First-principles data

When 1T'-tantalum(IV) telluride (space group C2/m, no. 12) is calculated with r²SCAN+rVV10, the E_exf per unit area is 27.2 meV/Å^2.